Simulation summary

When a substitutional Mn impurity at the B site in zinc blende BN (charge +2, spin 1, about Td symmetry, nucleus: B with 4 N at 1.55 to 1.56 Å, 5.13 Å from the atom with the most spin, mean of 12 alike) is calculated with PBEsol on HSE06 geometries, the isotropic ¹¹B hyperfine coupling constant is 0.33 MHz, the axial part b of the boron-11 hyperfine tensor (where A∥ = a + 2b) is 0.17 MHz, the CQ(¹¹B) is 0.18 MHz and the spin density integrated over the atom's Voronoi cell is 0.001 electrons.